Simulation summary

With harmonic transition-state theory on optB88-vdW//rev-vdW-DF2, we obtain for SiHCl2* → SiCl2* + H* on Rh(111) (remark: the same calculation in rev-vdW-DF2 missed its lab check on barriers; the saddle is mainly another motion than the bond's breaking) a log10 of the rate constant of the forward reaction in s⁻¹ at 200 °C of 10.8, a log10 of the rate constant of the forward reaction in s⁻¹ at 300 °C of 11.1, a log10 of the rate constant of the forward reaction in s⁻¹ at 400 °C of 11.4 and a lg(k_rev/s⁻¹) at 300 °C, site-normalised, unit coverages of 4.7.

Calculations on the reaction EtOH → OEt* + H* (by O-H scission; EtOH = ethanol) on Ru (0001), bare (1.01 nm² slab cell, gas phase at 10 Pa) with transition-state theory on rev-vdW-DF2//r2SCAN+rVV10 (remark: this method missed its lab check on sticking probabilities; with estimated vibrations) yield a decadic logarithm of the rate coefficient in s⁻¹ for reaction out of the adsorbed state at 250 °C of 8.0.

Calculations on a Zr vacancy defect in zircon-type ZrSiO4 (charge -4, atom: Zr with 8 O at 1.97 to 2.45 Å, 3.5 Å from the defect) with PBEsol ΔSCF on r2SCAN geometries (remark: such values missed their lab check, which had only other elements) yield a Zr 3d core-level shift relative to the perfect crystal of -1.36 eV.

Calculations on an isolated Te⁰–Cs⁰ atom pair (lowest potential curve found, separated-atom asymptote set to zero) with scalar-relativistic r2SCAN (remark: not checked against measurements) yield a pair interaction energy at an interatomic distance of 0.35 Å of 10180.8 eV, a pair interaction energy at an interatomic distance of 0.4 Å of 7124.2 eV, a pair interaction energy at an interatomic distance of 0.45 Å of 5111.0 eV, a pair interaction energy at an interatomic distance of 0.5 Å of 3764.9 eV, a pair interaction energy at an interatomic distance of 0.6 Å of 2089.4 eV and a pair interaction energy at an interatomic distance of 0.7 Å of 1256.2 eV.

With ωB97X-D3(BJ), we obtain for the metathesis reaction RhCl3 + AlH(CH3)2 → RhHCl2 + Al(CH3)2Cl in the gas phase an internuclear distance of the reacting Al–H bond in the second reactant of 1.59 angstrom, a Mayer bond order of the second reactant's reacting aluminum–hydrogen bond of 0.94 and an Al Hirshfeld charge (reactant 2) of 0.55 e.

Calculations on the reaction O-SiMe2(NMe2)* + O3 → O-SiMe(NMe2)(CH2-OOOH)* (oxidant's insertion; following O-H* + SiMe2(NMe2)2 → O-SiMe2(NMe2)* + HNMe2; the grafted Si is bonded to one O of the surface) on hydroxylated (101) surface of α-cristobalite SiO2, 4.9 OH nm⁻², all single silanols (surface cell area 1.63 nm²) with r2SCAN+rVV10 (remark: an electron probably moves on adsorption; the surface has already gained unpaired spins) yield a ΔZPE‡ (transition state minus adsorbed state) of -0.18 eV and a ZPE correction to the adsorption energy of the unreacted adsorbed state of 0.04 eV.

Calculations on the gas-phase ion-pair formation e⁻ + Si(GeH3)(OMe)3 → Si(GeH3)(OMe)2⁺ + OCH3⁻ + e⁻ with r2SCAN-D4//ωB97X-D3(BJ) (remark: not checked against measurements) yield a thermochemical threshold at 0 K of 9.43 eV.

With rev-vdW-DF2//r2SCAN+rVV10, we obtain for tricarbonyl(trimethylenemethane)ruthenium adsorbed on a full inhibitor layer of ethanol (bound by EtOH → C2H5O* + ½ H2; 4.2 per nm²), less one molecule per cell, on Pt (111), bare (1.67 nm² surface unit cell) (remark: not checked against measurements) an adsorption energy for molecular (undissociated) adsorption, negative if favourable of -0.56 eV.

With r2SCAN-D4/SMD//B3LYP-D4 with no outer waters, we obtain for the aqueous equilibrium [B(OH)4]⁻ + H3PO4 ⇌ [B(HPO4)(OH)2]⁻ + 2 H2O (ligand, in any protonation state: phosphate) (remark: not checked against measurements, and ωB97M-V/SMD's mean absolute error on binding constants is 8.1 log units) a log10(Keq) at T = 25 °C of 12.4.

With r²SCAN, we obtain for a periodically ordered alloy containing 1 Ga_Al per 6 Al lattice sites in aluminum nitride (space group P63mc) (WZ structure, P31m Al5GaN6 cell, charge state q = 0, tension ∥ [0001], other σij = 0) a shortest Ga–N bond length at peak stress among bonds present in the unstrained crystal of 1.95 angstrom, a longest Ga-N distance at maximum stress among pairs that are neighbours in the undeformed lattice of 2.33 angstrom, a shortest Al–N bond length at peak stress among bonds present in the unstrained crystal of 1.88 angstrom and a longest Al-N distance at maximum stress among pairs that are neighbours in the undeformed lattice of 2.17 angstrom.

Calculations on an In atom (with a share of the trapped electrons; neighbours O at 2.04, 2.15, 2.29 and 2.29 Å; nearest metal Zn at 2.96 Å; 1.92 Å from the defect) at an O vacancy (charge 0; the missing O was bonded to 4 In; nearest metals In at 1.9 Å, In at 2.1 Å, In at 2.2 Å, In at 2.4 Å and Zn at 3.5 Å) in indium zinc oxide (amorphous, 1 In per 1 Zn) with LAK on r2SCAN geometries (remark: such values missed their lab check, which had only other elements; a learned potential made the glass; it may ionize in a larger cell) yield an indium-115 quadrupolar coupling C_Q of -226 MHz and a quadrupolar asymmetry parameter ηQ of 0.69.

Calculations on the reaction SiH3* → SiH2* + H* (decomposition of an adsorbed fragment; the group's H moves to a surface Ge atom that is three or more bonds from its site, and its Si atom bonds to a surface Ge atom that is two bonds from its site) at the two atoms of one dimer (Ge-SiH3 and Ge-H) on Ge-terminated Si(001)-(2×1), clean apart from the reaction site, with Ge as the top atomic layer (surface cell area 2.36 nm²) with HSE06-D3(BJ)//r2SCAN+rVV10 (remark: not checked against measurements) yield a reaction energy to the product, at the best site found of -0.30 eV.

Calculations on the O atom (of those within 4 Å) whose 1s level changes most at an O vacancy (charge +2) in amorphous In-Ga-Zn-O (In:Ga:Zn = 10:1:1) with LAK with a full core hole on r2SCAN geometries (remark: such values missed their lab check; a learned potential made the glass; some sites aren't minima in HSE06; some sites include a lasting rearrangement of the glass) yield a mean O K-edge absorption onset over 16 sites (cross-section threshold 0.25 Mb, 1 eV broadening, calibrated to the measured ZnO peak) of 531.25 eV, a photon energy at which the O K-edge absorption cross-section rises to 0.25 Mb (lowest of 16 sites, 1 eV broadening, calibrated on the experimental ZnO peak) of 530.50 eV, a maximum O K-edge absorption onset over 16 sites (cross-section threshold 0.25 Mb, 1 eV broadening, calibrated to the measured ZnO peak) of 532.10 eV, a 1σ scatter of the O K-edge XAS onset over 16 sites of 0.45 eV, a mean O K-edge leading-edge position at 0.25 Mb for the 3 sites with 3 In and 1 Zn in the first coordination shell (1 eV broadening, calibrated to the experimental ZnO peak position) of 531.24 eV and a mean O K-edge NEXAFS onset of the 6 sites having 4 In as bonded neighbours (threshold of 0.25 Mb, spectra broadened by 1 eV and calibrated to the experimental peak of ZnO) of 531.25 eV.

With DD-RSH-CAM, we obtain for a Se-for-O substitution in alpha-alumina (space group R-3c) (remark: this charge state isn't settled) a shortest Se–O bond length, q = +6 of 1.66 angstrom, a distance of the Se atom from the lattice site, charge +6 of 1.19 angstrom, a shortest Se–O bond length, q = +5 of 1.68 angstrom, a distance of the Se atom from the lattice site, charge +5 of 1.29 angstrom, a shortest Se–O bond length, q = +4 of 1.72 angstrom and a distance of the Se atom from the lattice site, charge +4 of 1.28 angstrom.

Calculations on a Ga atom (bonded to 5 O at 1.90 to 2.00 Å) in amorphous InGaZnO4 quenched at 270 K/ps (pristine, quenched model 8) with r²SCAN (remark: such values missed their lab check; a learned potential made the glass) yield a C_Q (e²qQ/h) of ⁷¹Ga of 16.0 MHz and a quadrupolar asymmetry parameter ηQ of 0.40.

Calculations on C on O's site next to N on O's site in monoclinic ZrO2 (space group P21/c) (in its lowest form at each charge) with HSE (remark: the supercell may bias an open shell's anisotropy; its two charges lie on unlike sites or axes; not checked against measurements) yield a (+2/+1) charge transition level above the VBM at -1.5% hydrostatic volume change of 3.192 eV, a (+2/+1) charge transition level above the VBM at +1.5% hydrostatic volume change of 3.237 eV, a CTL (+2/+1) referenced to the valence band edge, -2% in-plane biaxial strain on (001) of 3.062 eV, a CTL (+2/+1) referenced to the valence band edge, +2% in-plane biaxial strain on (001) of 3.383 eV, a CTL (+2/+1) referenced to the valence band edge at -1% strain, uniaxial loading along [100] of 3.215 eV and a CTL (+2/+1) referenced to the valence band edge at +1% strain, uniaxial loading along [100] of 3.196 eV.

Calculations on gas-phase fragmentation of the GeH2Cl⁻ anion to Cl⁻ and neutral GeH2 with ωB97M-V//ωB97X-D3(BJ) (remark: not checked against measurements) yield a 0 K dissociation energy of 1.72 eV.

Calculations on bilayer ZrSe2 (antiparallel, midway between AbC AcB and AbC BaC) (+4% in-plane biaxial strain, sites labeled bottom to top, uppercase for anions and lowercase for cations) with LDA (remark: not checked against measurements) yield an energy difference relative to the AbC AcB stacking configuration of 12.95 meV per unit cell and an interlayer spacing d (between the facing atomic planes) of 3.029 angstrom.

With DLPNO-CCSD(T)/CBS//B3LYP-D4 plus ωB97M-V/SMD solvation, we obtain for the aqueous cleavage of the Ge-Si bond of Ge(SiH3)(OH)2-SiH3 (a cluster model of SiGe) by HF2⁻ (3 further explicit waters, etchant at 1 mol/L, associative path) (remark: this method missed its lab check; ωB97M-V's barriers for Ge and SiGe are far above those from measured etch rates) an activation free energy at 25 °C (largest rise from the reactants or any earlier minimum) of 147.1 kJ/mol and a log10 of the Eyring rate constant per bond (s⁻¹) at 25 °C and 1 M etchant of -13.0.

Calculations on rock salt AlN with Zn on 16.7% of the cation sites and Si on 16.7% of the cation sites (stress-free, one quasi-random Al32Zn8Si8N48 cell) with r2SCAN+rVV10 (remark: the same calculation in HSE06 missed its lab check) yield a theoretical VBM–CBM gap (counting any defect levels) of 3.4 eV.

With LAK + Landauer transport, we obtain for C at the Σ3 (110) twist grain boundary in bcc Mo (interstitial, 2.37 solute atoms per nm²) (remark: the same calculation in r2SCAN missed its lab check on pure metals' clean boundaries; may not be converged) an increase in resistance-area product over the clean boundary of 0.135 fΩ m², a specific resistance (resistance × area) of 0.926 fΩ m², a mean probability of electron backscattering at the interface of 50.7 % and a conductance per area from the Landauer formula of 0.5477 ×10¹⁵ S/m².

Calculations on the gas-phase reaction BH2(OMe) → BH(OMe) + H with a collision-limit estimate on PBE0-D3(BJ) (remark: not checked against measurements) yield a log10 of the upper-bound first-order rate constant (s⁻¹) in the high-pressure limit at 200 °C of -29.3, a log10 of the upper-bound first-order rate constant (s⁻¹) in the high-pressure limit at 300 °C of -21.2 and a log10 of the upper-bound first-order rate constant (s⁻¹) in the high-pressure limit at 400 °C of -15.5.

With r²SCAN, we obtain for amorphous In-Hf oxide (In:Hf = 5:1) (remark: a learned potential made the glass; not checked against measurements) a mean In-O bond distance of 2.194 angstrom, a mean Hf-O bond distance of 2.135 angstrom, a mean first-shell coordination number of In of 5.70, a mean first-shell coordination number of Hf of 6.35 and a mean first-shell coordination number of O of 3.67.

Calculations on the etch step (*Ge)(*GeH)GeF2 + HF(g) → (*Ge)GeF3 + *GeH2 (HF breaking the Ge-Ge chain bond; once the site has reacted with 1 HF) on Ge(110), with one H on each top Ge atom (1.36 nm² cell) with r2SCAN+rVV10 yield a new Ge-F bond length in the product of 1.75 angstrom and a new Ge-H bond length in the product of 1.53 angstrom.